* Sc4CoSe in Pnma: r²SCAN D(E_F) 0.67 per eV per atom
* Sr4Cu3Al in Pmm2: r²SCAN bulk modulus 28 GPa